Calculations on gaseous CH3CH2SCH2CH2 with ωB97M-V//ωB97X-D3(BJ) (remark: not checked against measurements) yield an adiabatic electron affinity (the anion is in loosely held pieces) of 1.74 eV. Calculations on gaseous GaH3(NH3) (name: amminetrihydridogallium) with ωB97M-V//ωB97X-D3(BJ) (remark: not checked against measurements; the ion is at best metastable; a dipole-bound anion wouldn't show in this basis) yield an adiabatic electron affinity (the anion is in loosely held pieces) of -0.34 eV. With ωB97M-V//ωB97X-D3(BJ), we obtain for gaseous TeOF2 (name: difluorooxotellurium) an adiabatic electron affinity of 2.10 eV. Calculations on gaseous GeHMe2Cl (name: chlorodimethylgermane) with ωB97M-V//ωB97X-D3(BJ) (remark: not checked against measurements; the ion is at best metastable; a dipole-bound anion wouldn't show in this basis) yield an adiabatic electron affinity of -0.17 eV. Calculations on gaseous MoMe3 (name: trimethylmolybdenum) with r2SCAN-D4//ωB97X-D3(BJ) (remark: not checked against measurements; a ground state's spin is unsure) yield an adiabatic electron affinity of 0.15 eV and an anion vertical detachment energy of 1.10 eV. With ωB97M-V//ωB97X-D3(BJ), we obtain for gaseous GeCl2(dmae) (name: dichloro(2-dimethylaminoethoxo)germanium) (remark: not checked against measurements) an adiabatic electron affinity (the anion is rearranged) of 3.11 eV. With PBE0-D3(BJ)//ωB97X-D3(BJ), we obtain for gaseous Fe(CO)3(OH2) (name: aquatricarbonyliron) (remark: not checked against measurements; the double hybrid and the other functionals disagree; a ground state's spin is unsure) an adiabatic electron affinity (the anion is in loosely held pieces) of 1.14 eV and an anion vertical detachment energy (the anion is in loosely held pieces) of 2.51 eV. With ωB97M-V//ωB97X-D3(BJ), we obtain for gaseous SnF3(PH3) (name: trifluoro(phosphine)tin) (remark: not checked against measurements) an adiabatic electron affinity (the anion is in loosely held pieces) of 3.98 eV.